Computed values

When GeAsTe3 [P-31m, trigonal] is calculated with r2SCAN+rVV10, the modulus of rigidity is 14.5 GPa, the Young's modulus (Y) is 37.0 GPa, the negative ratio of transverse to axial strain is 0.28, the volumetric mass density is 5.78 g/cm³, the bulk modulus (K) is 24.1 GPa and the universal anisotropy factor A_U is 2.9.

When Cs2RbZnF6 [Fm-3m, cubic] is calculated with r2SCAN meta-GGA, the reflectivity at 450 nm is 19 %, the reflectivity at 550 nm is 7 %, the reflectivity at 633 nm is 4 % and the reflectivity at 650 nm is 4 %.